DFT results

TiMoN [I-4m2] (+2% uniaxial strain along [001]) was studied in DFT-PBEsol, where its density of states within about 0.2 eV of the Fermi level equals 0.617 states/eV per atom, its energy relative to the unstrained cell equals 2.834 meV/atom and its uniaxial stress, positive in tension equals 3.473 GPa.
Within PW91, Zr6CN3 [R3] is found to have a density of states within about 0.2 eV of the Fermi level of 0.625 states/eV per atom.
Within DFT-PBEsol, tetragonal WGeSi [#107] (at 3 GPa) is found to have a density of states within about 0.2 eV of the Fermi level of 0.151 states/eV per atom and a mean Fermi velocity of 5.068 10⁵ m/s.
Within DFT-PBE, cubic Cr6GaPb [#200] is found to have a density of states within about 0.2 eV of the Fermi level of 0.810 states/eV per atom.
hexagonal TiMoS2Te2 [#187] (+1% biaxial strain in the (0001) plane) was studied in rev-vdW-DF2, where its density of states within about 0.2 eV of the Fermi level equals 0.706 states/eV per atom, its energy relative to the unstrained cell equals 1.496 meV/atom and its mean in-plane stress, positive in tension equals 1.039 GPa.
Au4Li [R-3m] (-1% biaxial strain in the (0001) plane) was studied in DFT-PBE, where its density of states within about 0.2 eV of the Fermi level equals 0.276 states/eV per atom, its energy relative to the unstrained cell equals 1.591 meV/atom and its mean in-plane stress, positive in tension equals -1.197 GPa.
Within DFT-PBEsol, Si2CGe [Cm] (+1.2% shear strain between [010] and [001]) is found to have a density of states within about 0.2 eV of the Fermi level of 0.135 states/eV per atom, an energy relative to the unstrained cell of 0.493 meV/atom and a shear stress of 0.872 GPa.
Within PBEsol+D3(BJ), Cd2OTe [P3m1] (at 1 GPa) is found to have a density of states within about 0.2 eV of the Fermi level of 0.256 states/eV per atom.
hexagonal PtCuGa6 [#187] was studied in DFT-PBE (remark: doubtful), where its density of states within about 0.2 eV of the Fermi level equals 0.406 states/eV per atom.
HgSnS2 [P4mm] was studied in MS2 (remark: doubtful), where its density of states within about 0.2 eV of the Fermi level equals 0.183 states/eV per atom.
An ultrathin sheet of HfZrSe2Te2 (+1.5% uniaxial strain along a shortest lattice vector) was studied in DFT-PBE (remark: doubtful), where its density of states within about 0.2 eV of the Fermi level equals 0.121 states/eV per atom.
Within DFT-r2SCAN, cubic Fe3Ge [#221] is found to have a density of states within about 0.2 eV of the Fermi level of 0.394 states/eV per atom, a mean Fermi velocity of 5.311 10⁵ m/s, a spin polarisation near the Fermi level of 6.69 %, a shear modulus (Hill average) of 72.93 GPa, a Young's modulus (Hill average) of 190.1 GPa and an elastic constant C11 of 213.4 GPa.
Within DFT-r2SCAN, cubic Pd3Fe [#221] (on the lattice of Co3Fe) is found to have a density of states within about 0.2 eV of the Fermi level of 0.617 states/eV per atom, a mean Fermi velocity of 4.266 10⁵ m/s, a spin polarisation near the Fermi level of -46.66 % and a largest spin moment on one atom of 3.205 μB. Measurements on unstrained Pd3Fe (ordered, Pm-3m) find an ordered moment of 3.1 μB (for Fe).
monoclinic Ag3Cu3Sn2 [#6] (-1% biaxial strain in the (100) plane) was studied in DFT-PBE, where its density of states within about 0.2 eV of the Fermi level equals 0.289 states/eV per atom, its energy relative to the unstrained cell equals 0.995 meV/atom and its mean in-plane stress, positive in tension equals -1.002 GPa.
Within DFT-r2SCAN, rutile NbO2 is found to have a density of states within about 0.2 eV of the Fermi level of 0.495 states/eV per atom.
Within rSCAN, HfWC2 [R-3m] is found to have a density of states within about 0.2 eV of the Fermi level of 0.266 states/eV per atom and a mean Fermi velocity of 6.344 10⁵ m/s.
Within DFT (LDA), CdBi2 [P6/mmm] (on the lattice of TlBi2) is found to have a density of states within about 0.2 eV of the Fermi level of 0.564 states/eV per atom and a mean Fermi velocity of 9.147 10⁵ m/s.
Within RPBE, CsCl-type ZrRu is found to have a density of states within about 0.2 eV of the Fermi level of 0.322 states/eV per atom and a mean Fermi velocity of 6.376 10⁵ m/s.
Within DFT-PBEsol, orthorhombic TiSi [#65] (-4.5% biaxial strain in the (001) plane, other dimensions held) is found to have a density of states within about 0.2 eV of the Fermi level of 0.470 states/eV per atom, an energy relative to the unstrained cell of 61.91 meV/atom and a mean in-plane stress, positive in tension of -17.06 GPa.
monoclinic Co2Ni2GeSi3 [#6] (+2.4% biaxial strain in the (001) plane, other dimensions held) was studied in WC, where its density of states within about 0.2 eV of the Fermi level equals 0.399 states/eV per atom, its energy relative to the unstrained cell equals 18.09 meV/atom and its mean in-plane stress, positive in tension equals 9.382 GPa.
Within DFT (LDA), tetragonal Sb2POCl [#129] is found to have a density of states within about 0.2 eV of the Fermi level of 0.168 states/eV per atom.
Within DFT-PBE, AlCu [R-3m] (remark: doubtful) is found to have a density of states within about 0.2 eV of the Fermi level of 0.291 states/eV per atom and a mean Fermi velocity of 8.450 10⁵ m/s.
Within DFT-PBE, ScAs [Fm-3m] (on the lattice of ScSb) is found to have a density of states within about 0.2 eV of the Fermi level of 0.134 states/eV per atom, a shear modulus (Hill average) of 28.92 GPa, a Young's modulus (Hill average) of 66.51 GPa, an elastic constant C11 of 58.72 GPa, an elastic constant C12 of 18.10 GPa and an elastic constant C44 of 36.66 GPa.
monoclinic Ni4SiGe3 [#6] (+2% biaxial strain in the (001) plane, other dimensions held) was studied in DFT-PBE, where its density of states within about 0.2 eV of the Fermi level equals 0.323 states/eV per atom, its energy relative to the unstrained cell equals 10.39 meV/atom and its mean in-plane stress, positive in tension equals 6.021 GPa.
orthorhombic Co2C [#58] (+3% shear strain between [001] and [010]) was studied in DFT (LDA), where its density of states within about 0.2 eV of the Fermi level equals 0.886 states/eV per atom, its energy relative to the unstrained cell equals 2.572 meV/atom and its shear stress equals 3.123 GPa.
Within DFT (LDA), tetragonal Sn3CuO4 [#99] (-1.6% biaxial strain in the (100) plane) (remark: doubtful: the run may have ended in a false, metastable or unconverged electronic or spin state) is found to have a density of states within about 0.2 eV of the Fermi level of 0.342 states/eV per atom, a spin polarisation near the Fermi level of 3.95 % and a largest spin moment on one atom of 0.190 μB.
Within DFT (LDA), monoclinic Ti2TaNbN4 [#10] is found to have a density of states within about 0.2 eV of the Fermi level of 0.436 states/eV per atom.
monoclinic Pt2CuAl5 [#6] was studied in DFT-PBEsol, where its density of states within about 0.2 eV of the Fermi level equals 0.302 states/eV per atom.
Within WC, monoclinic Ni2Cu3Al3 [#12] (+3% biaxial strain in the (010) plane) is found to have a density of states within about 0.2 eV of the Fermi level of 0.339 states/eV per atom.
Within DFT-PBEsol, Au3Cu3Sn2 [Amm2] (-4.5% uniaxial strain along [010]) is found to have a density of states within about 0.2 eV of the Fermi level of 0.266 states/eV per atom, an energy relative to the unstrained cell of 6.247 meV/atom and a uniaxial stress, positive in tension of -2.701 GPa.
Within DFT-PBE, bcc Cs (+1.5% biaxial strain in the (111) plane) is found to have a density of states within about 0.2 eV of the Fermi level of 1.267 states/eV per atom, a mean Fermi velocity of 5.533 10⁵ m/s, an energy relative to the unstrained cell of 0.200 meV/atom and a mean in-plane stress, positive in tension of 0.042 GPa.
Within DFT (LDA), trigonal TiNbAlC [#164] (remark: doubtful: the k-mesh, or the interpolation on it, may be too coarse) is found to have a density of states within about 0.2 eV of the Fermi level of 0.296 states/eV per atom.